Simulation summary

DFT (r2SCAN) predicts that Sr2Au3ZnAl4 (space group P-4m2) has a C$_{abs}$/V of a small sphere in water (400–700 nm) of 25 μm²/μm³ and a C$_{abs}$/V of a small sphere in water (700–1350 nm) of 5.2 μm²/μm³.